Computed values

compound; space group; method; theoretical smallest valence-to-conduction band separation at the same k-point [eV]
Sr5Mg6Hg4P10; C2/m; r2SCAN meta-GGA; 1.01